First-principles data

LiBaInCl6 (No. 149); PET-MAD-S 1.6 (machine-learned potential); bulk modulus 28 GPa
VAu15Cu16 (No. 139); rMS-RPBEl; density of states within about 0.4 eV of the Fermi level 0.348 states/eV per atom; spin polarisation near the Fermi level 12.36 %; largest spin moment on one atom 2.333 μB
AcCN2F (No. 11), neutral V_F, vs. pure elements, 40 atoms/cell; SevenNet-0 (machine-learned potential); formation energy 3.9 eV
Rb2PdCl4F2 (No. 12), Co_Pd, 1-in-4 replacement; HSE06; calculated gap between filled and empty levels 0.925 eV; net spin moment of the cell 3 μB; largest spin moment on one atom 2.784 μB
WTiO4 (No. 4); r²SCAN+rVV10; formation energy -2.6 eV per atom
Co2PdAl3(110) surface (No. 123), 5.9 Å thin film; HSE06; calculated band gap 0.0 eV
Ti4NiZn(110) surface (No. 123), 8.4 Å thin film; r²SCAN+rVV10 (remark: doubtful: the cells may be in different spin or electronic states, so their differences needn't come from the stated change); net magnetic moment 0.4 μB per atom
SrPt2CuSi2, thin film exposing the (10-10) face, ca. 11 Å thick, in the ordered crystal's own setting, outermost Pt sites occupied by Co; HSE06; density of states within about 0.2 eV of the Fermi level 0.248 states/eV per atom; largest spin moment on one atom 1.882 μB
Zr2WVC4, (11-20) film, about 8 Å thick, with Hf for the outermost Zr; r²SCAN; work function 3.7 eV
Y3PtPd2In3(10-10) surface (No. 189), 6.6 Å thin film; HSE12s (remark: doubtful); density of states within about 0.2 eV of the Fermi level 0.557 states/eV per atom
PbSnS2 (Pmmn), (010) surface, 11.7 Å film; HSE06; ionization potential 4.5 eV
CaNiAsN (No. 129); HSE06; density of states within about 0.2 eV of the Fermi level 0.331 states/eV per atom